Within r2SCAN+rVV10, the reaction AlMe2(OiPr) → AlMe2* + OiPr* (AlMe2(OiPr) = isopropoxodimethylaluminium) on clean (100)-oriented TiN surface (lateral cell area: 1.16 nm²) is found to have a Bader net atomic charge of the reacting Ti at the saddle point of 1.85 e, a Bader net atomic charge of the reacting N at the saddle point of -2.21 e, a Bader net atomic charge of the reacting Al at the saddle point of 2.30 e and a Bader net atomic charge of the reacting O at the saddle point of -1.21 e.